Computed values

[DFT-PBEsol] (001) Pt₃TiSc₂ surface (space group #71): surface energy = 1.3 J m⁻²
[DFT-r2SCAN] (012̄) MoZrHf₁₄O₃₂ surface (space group #1): surface energy = 1.5 J m⁻²
[DFT-r2SCAN] (001) SnZnMgO₄ surface (space group #91): surface energy = 1.3 J m⁻²
[DFT-r2SCAN] (211) ZrMg₂O₄ surface (space group #74): surface energy = 1.4 J m⁻²
[r2SCAN+rVV10] P4Se4 (space group P21/c), (10-2) surface: surface energy = 0.2 J m⁻²
[r2SCAN+rVV10] (111̄) TlSb₁₅Br₄₈ surface (space group #8): surface energy = 0.2 J m⁻²
[r2SCAN+rVV10] (010) HgGdRbS₃ surface (space group #63): surface energy = 0.3 J m⁻²
[DFT-r2SCAN] (104̄) Al₃Ag₆Mg surface (space group #11): surface energy = 0.9 J m⁻²
[DFT-r2SCAN] Nb3SnH (space group Ama2), (211) surface: surface energy = 2.0 J m⁻²
[DFT-PBEsol] Nb36CrSi23 (space group Pmm2), (102) surface, no spin: surface energy = 2.5 J m⁻²
[DFT-r2SCAN] MgRh7 (space group Fm-3m), (331) surface: surface energy = 2.4 J m⁻²
[DFT-r2SCAN] (100) Sc₂O surface (space group #141): surface energy = 1.3 J m⁻²
[r2SCAN+rVV10] (145̄0) UCsF₆ surface (space group #148): surface energy = 0.2 J m⁻²
[DFT-r2SCAN] (112̄0) Bi₃PbMg₅Li₃ surface (space group #160): surface energy = 0.5 J m⁻²
[DFT-r2SCAN] (101) CoCaC₂ surface (space group #38): surface energy = 1.4 J m⁻²
[DFT-r2SCAN] (321) Al₄Au₄Sr₃ surface (space group #217): surface energy = 0.9 J m⁻²
[DFT-r2SCAN] (001) Ti₄Ca₄O₁₁ surface (space group #1): surface energy = 1.1 J m⁻²
[r2SCAN+rVV10] (0001) Sb₃S₂ surface (space group #166): surface energy = 0.3 J m⁻²
[r2SCAN+rVV10] (301) SnSrLi₂Te₄ surface (space group #121) (remark: perhaps lowered by a distortion): surface energy = 0.5 J m⁻²
[DFT-r2SCAN] (102) Hf₅Si₄ surface (space group #92): surface energy = 2.2 J m⁻²
[DFT-r2SCAN] (001) AlYCaO₄ surface (space group #63): surface energy = 1.4 J m⁻²
[DFT-r2SCAN] (010) Bi₃Pt₂Ca₃ surface (space group #63): surface energy = 0.5 J m⁻²
[DFT-r2SCAN] Y2ZrN3 (space group P-3m1), (10-13) surface: surface energy = 1.6 J m⁻²
[DFT-r2SCAN] (010) wurtzite-stannite SnMgCu₂S₄ surface: surface energy = 0.2 J m⁻²